Calculated properties

When subsurface interstitial C under the Al-terminated γ-TiAl(110) surface (indices of the four-atom cell, 1.5 C atoms/nm², most stable site up to 2.15 Å deep) is calculated with rev-vdW-DF2, the Δz of C from the topmost clean-surface atoms (positive outward) is -2.66 Å, the minimum C–Al interatomic distance is 2.05 Å, the minimum C–Ti interatomic distance is 2.07 Å and the Bader effective charge of C is -2.46 e.
We ran rev-vdW-DF2 on the transition state for carbon diffusion into stepped rhodium(211) (between the most stable absorbed states of C at depths ≤ 2.15 Å and 2.15–4.3 Å, at 1.4 atoms/nm²) and found that its Δz of C from the topmost clean-surface atoms (positive outward) is -2.97 Å, its minimum C–Rh interatomic distance is 1.83 Å and its Bader effective charge of C is -0.38 e.